{"formula": "monoclinic Pt2K4Te3Se", "sg": "No. 8", "xc": "MS2", "remark": "doubtful: it includes the strain energy of another functional's geometry", "mixing enthalpy with respect to Immm K2PtTe2 and Immm K2PtSe2 [meV/atom]": 9.699}